Rh3Cu4 (space group I4/mmm)
functional: SCAN+rVV10
remark: doubtful: it includes the strain energy of another functional's geometry
heat of formation: 0.06 eV per atom

monoclinic HfSn4SSe9 (space group Cm), two-dimensional structure, 2 layers thick
functional: r2SCAN+D3(BJ)
remark: doubtful
electron affinity (EA): 5.53 eV

(100)-oriented tetragonal CeIr2Ge2 surface (space group P4/nmm), d_slab = 4.2 Å
functional: GGA-PBEsol
remark: doubtful
DOS within ~0.2 eV of EF: 0.927 states/eV per atom

tetragonal SrCuSF (space group P4/nmm), phosphorus atom occupying a sulfur lattice site (PS), substituted fraction x = 1/8
functional: GGA-PBEsol
remark: doubtful
total magnetic moment per cell: 0.331 Bohr magnetons
highest spin magnetic moment among all atomic sites: 0.051 Bohr magnetons

SrPdGa2 (space group R-3m), (11-20) surface, 8.6 Å film
functional: r2SCAN meta-GGA
γ_surf: 0.91 J/m2

monoclinic Li3BiO4 (space group P2/c), neutral oxygen monovacancy (VO) (5-fold site), 32-atom supercell
functional: HSE06@PBE
calculated maximum bandgap in the neighbourhood of the Fermi energy: 1.711 eV
calculated energy gap between occupied and unoccupied states: 1.711 eV

tetragonal MoCoPt14 (space group P4/mmm), neutral platinum monovacancy (VPt) (site 3 of 5), 32-atom supercell, referenced to the pure elements
functional: r2SCAN meta-GGA
ΔEf: 1.68 eV

tetragonal FeCo8 (space group I4/mmm)
functional: MEAM (force field)
Hill shear modulus: 84.04 GPa
Young's modulus (Voigt–Reuss–Hill average): 221.5 GPa
C11: 336.6 GPa
C12: 106.0 GPa
C13: 164.8 GPa
C33: 277.9 GPa